## orthorhombic Ca₃SeC₃ [Cmmm], under uniaxial strain of +1.5% in the [010] direction, other dimensions fixed
vdW-DF-C09 results
E(ε) − E(0): 2.443 meV/atom
uniaxial normal stress (compression negative): 2.526 GPa

## orthorhombic ordered TiRh₂Si₀.₅Ge₀.₅ [Cmmm]
GGA-PBEsol results
min. optical phonon freq. at Γ (imag. as negative): 18.51 cm⁻¹

## La6CuNi3 [Amm2]
MACE-MPA-0 (machine-learned potential) results
enthalpy of formation: -0.17 eV atom⁻¹

## monoclinic CdIn₂GeSbAs₃ [Cm], -1.5% uniaxial deformation along [010]
B3LYP+SOC results
calculated lowest direct band-gap energy E_dir: 0.441 eV
E(ε) − E(0): 1.572 meV/atom
uniaxial normal stress (compression negative): -1.225 GPa

## tetragonal TiAu₃In₂ [P4/mmm]
GGA-PBEsol results
remark: without LO-TO splitting
highest phonon wavenumber at q = 0 (without LO–TO splitting): 217 cm⁻¹

## monoclinic Cu₂CdSiSe₂Te₂ [C2]
MACE-MPA-0 (machine-learned potential) results
Debye temperature from elastic wave velocities: 212.4 K

## tetragonal ordered Mg₀.₅Zn₀.₅S [I4̄2d], under 4 GPa pressure
r2SCAN meta-GGA results
volume change: -5.104 %

## orthorhombic ordered K₀.₇₅Na₀.₂₅CN [Fmm2]
PET-OMAD-S (machine-learned potential) results
shear modulus (VRH average): 5.28 GPa
Young's modulus (Voigt–Reuss–Hill average): 14.46 GPa
ω_max(Γ) of the simulation cell: 2113 cm⁻¹
Poisson's ratio (Hill): 0.371
v_L (polycrystal): 3.946 km s⁻¹
speed of sound (shear waves, polycrystal): 1.787 km s⁻¹

## K3VO4 [I-42m], +1% biaxial strain in the (001) plane
DFT-LDA results
E(ε) − E(0): 0.414 meV/atom
⟨σ_∥⟩ (tension positive): 0.338 GPa

## tetragonal TlPbI₃ [I4/mcm]
DFT-LDA results
average electron effective mass: 0.17 m0

## tetragonal YCo₂P₂ [I4/mmm]
SevenNet-l3i5 (machine-learned potential) results
min. optical phonon freq. at Γ (imag. as negative): 150.5 cm⁻¹

## ZrCuInAl [Pmmm]
HSE06 hybrid DFT results
remark: without LO-TO splitting
highest phonon wavenumber at q = 0 (without LO–TO splitting): 324 cm⁻¹

## SrAuPdSi2 [I-4m2]
WC results
enthalpy of formation: -0.66 eV atom⁻¹

## NiPdIn4 [P4/mmm]
GGA-PBEsol results
remark: without LO-TO splitting
highest phonon wavenumber at q = 0 (without LO–TO splitting): 187 cm⁻¹

## ZrNbGa2Sb2 [P4mm]
HSE06 hybrid DFT results
elastic stiffness constant C33: 176.4 GPa
elastic stiffness constant C44: 69.89 GPa
Poisson's ratio (Hill): 0.263
v_L (polycrystal): 4.973 km s⁻¹
speed of sound (shear waves, polycrystal): 2.821 km s⁻¹
Debye temperature from elastic wave velocities: 342.6 K

## rhombohedral Pd [R3̄m]
GGA-PBEsol results
v_L (polycrystal): 4.665 km s⁻¹
speed of sound (shear waves, polycrystal): 1.899 km s⁻¹
Debye temperature from elastic wave velocities: 261.5 K
experimental value: Pd (fcc, Fm-3m): longitudinal speed of sound 4540 m/s (293 K), transverse speed of sound 1900 m/s, or 1.9 km/s, Debye temperature 283 K (0 K, calorimetric)

## TiHf4AlC2 [P-6m2]
optB86b-vdW results
density of states N(E) averaged over approximately E_F ± 0.2 eV: 0.413 states/eV per atom

## Ag2HgCl2Br2 [C2]
r2SCAN meta-GGA results
enthalpy of formation: -0.61 eV atom⁻¹

## trigonal HgGeS [P3m1]
BEEF-vdW results
remark: without LO-TO splitting
highest phonon wavenumber at q = 0 (without LO–TO splitting): 350 cm⁻¹

## orthorhombic ordered WSi₀.₇₅Ge₁.₂₅ [Imm2], under 15 GPa pressure
r2SCAN+SOC results
density of states N(E) averaged over approximately E_F ± 0.4 eV: 0.150 states/eV per atom

## orthorhombic Sc₂Ru₃Al [Cmmm]
HSE12s results
min. optical phonon freq. at Γ (imag. as negative): 124.5 cm⁻¹

## tetragonal Ag₂Cu₂TiTe₄ [I4̄2m], (001) plane strained biaxially by +1.5%
r2SCAN0 results
calculated lowest direct band-gap energy E_dir: 2.609 eV
E(ε) − E(0): 2.123 meV/atom
⟨σ_∥⟩ (tension positive): 0.833 GPa

## trigonal BaLuO₆I [P312]
MACE-MPA-0 (machine-learned potential) results
elastic stiffness constant C44: 29.11 GPa
Poisson's ratio (Hill): 0.299
v_L (polycrystal): 4.486 km s⁻¹
speed of sound (shear waves, polycrystal): 2.403 km s⁻¹
Debye temperature from elastic wave velocities: 309.9 K

## Cd2Zn4SeTe5 [P3m1]
r2SCAN meta-GGA results
min. optical phonon freq. at Γ (imag. as negative): 21.75 cm⁻¹
isotropic average of the lattice thermal conductivity tensor at 300 K: 3.169 W/(m K)
phonon thermal conductivity perpendicular to the c-axis at 300 K: 3.438 W/(m K)
average lattice thermal conductivity of the isotopically pure crystal at 300 K: 3.217 W/(m K)